DFT results

| Compound | Case | Functional | Remark | Result |
|---|---|---|---|---|
| amorphous SiO₂ surface with 4.1 fluorine atoms per square nanometer | etch step (*O)2SiF2 + COF2(g) → (*O)SiF3 + *OCOF (COF2 breaking the Si-O back bond; once the site has reacted with 1 HF), fourfold-coordinated Si, initially 1.56/1.57 Å from its F neighbors and 1.60/1.60 Å from its O neighbors, 1.60 Å bond dissociates, 1.45 nm² simulation cell | HSE06-D3(BJ)//r2SCAN+rVV10 | r2SCAN+rVV10 missed its lab check on barriers; one patch of a glass that a learned potential made; one site of one small amorphous model; the surface is metastable, as it has a lower form | activation energy from the adsorbed state 2.12 eV; transition-state energy relative to the separated reactants 1.78 eV; ΔE‡_rev 2.29 eV; E_a,overall (largest value of later-state energy minus earlier-state energy) 2.12 eV |
| 2×1-reconstructed Si(001) with rebonded SB steps and no spectator adsorbates | reaction Br* + H* → HBr(g) (recombinative desorption) at the two atoms of the upper terrace's last dimer (Si-Br and Si-H), in-plane supercell area 4.73 nm² | RPBE//r2SCAN+rVV10 | r2SCAN+rVV10 missed its lab check on barriers; a lower path may exist; no saddle was found; other bonds change too; the steps were kept buckled, though a level form with spins is lower in some methods | activation energy 2.34 eV |
| fluorinated α-phase Al₂O₃(0001) with 15.3 F per square nanometre | ligand transfer F* + Zn(C2H5)2 → C2H5* + ZnF(C2H5), which hands C2H5 to a top Al atom (originally bonded to 3 O and 3 F), 1.37 nm² slab cell | r2SCAN+rVV10 | this method missed its lab check on barriers | activation energy from the adsorbed state 1.69 eV; transition-state energy relative to the separated reactants 1.28 eV; barrier for the reverse step, starting from the adsorbed products 0.28 eV; overall energy barrier, desorption included (largest energy rise from any state to any later state) 2.38 eV |
| fluorinated β-Ga₂O₃(010) with 11.6 F/nm² | ligand transfer F* + B(CH3)3 → CH3* + BF(CH3)2, which hands CH3 to a top Ga atom (originally bonded to 3 F and 2 O), 1.37 nm² slab cell | RPBE//r2SCAN+rVV10 | r2SCAN+rVV10 missed its lab check on barriers; the surface is metastable, as it has a lower form | activation energy from the adsorbed state 0.43 eV; transition-state energy relative to the separated reactants 1.06 eV; barrier for the reverse step, starting from the adsorbed products 1.51 eV; overall energy barrier, desorption included (largest energy rise from any state to any later state) 1.06 eV |
| H-terminated Ge(111) with one H per top-layer Ge atom | etch step (*Ge)GeBr3 + Br(g) → *Ge• + GeBr4(g) (Br• breaking the last Ge-Ge back bond; once the site has reacted with 2 HBr), 1.25 nm² slab cell | rev-vdW-DF2//r2SCAN+rVV10 | r2SCAN+rVV10 missed its lab check on barriers; a barrierless path may exist; its electronic state is in doubt; semilocal DFT tends to lower or remove radicals' barriers | activation energy from the adsorbed state 0.33 eV; barrier for the reverse step, starting from the adsorbed products 1.71 eV; overall energy barrier, desorption included (largest energy rise from any state to any later state) 0.40 eV |
| MgF₂(110) slab | ligand transfer F* + TiCl4 → Cl* + TiFCl3, which hands Cl to a top Mg atom (originally bonded to 5 F), 1.58 nm² slab cell | rev-vdW-DF2//r2SCAN+rVV10 | r2SCAN+rVV10 missed its lab check on barriers; no saddle was found; the ligand ends on another atom | activation energy from the adsorbed state 1.29 eV |
| hydroxylated monoclinic HfO2(-111), with 2.3 terminal OH, 2.3 bridging OH and 2.3 H2O per nm² | reaction O-H* + WF6 → O-WF5* + HF (first ligand exchange), 1.31 nm² cell | RPBE//r2SCAN+rVV10 | r2SCAN+rVV10 missed its lab check on barriers; a higher saddle may lie on the way | activation energy from the adsorbed state 0.82 eV; transition-state energy relative to the separated reactants 0.72 eV |
| β-Si₃N₄(101̄0) surface with 4.5 NH₂ groups and 4.5 NH groups per nm² | etch step (*N)3Si(NH2) + HCl(g) → (*N)3SiCl + NH3(g) (HCl replacing NH2), A_cell = 1.32 nm² | rev-vdW-DF2//r2SCAN+rVV10 | r2SCAN+rVV10 missed its lab check on barriers; a higher saddle may lie on the way; a lower path may exist; a proton is already shared or passed in the adsorbed state; the saddle covers only a later part of the step | activation energy from the adsorbed state 1.28 eV |